DFT results

According to DFT-r2SCAN, V$_{2}$Mg$_{2}$SrO$_{8}$ (I4$_{1}$cd) has a largest shear thickness coupling k2 of 1.1 %, a largest clamped film e31f of 0.03 C/m² and a largest harvesting figure of 0.01 GPa.

At the DFT-r2SCAN level, Al$_{2}$GeSe (I$\bar{4}$2d) shows a largest shear thickness coupling k2 of 1.2 %, a largest clamped film e31f of 0.24 C/m² and a largest harvesting figure of 0.6 GPa.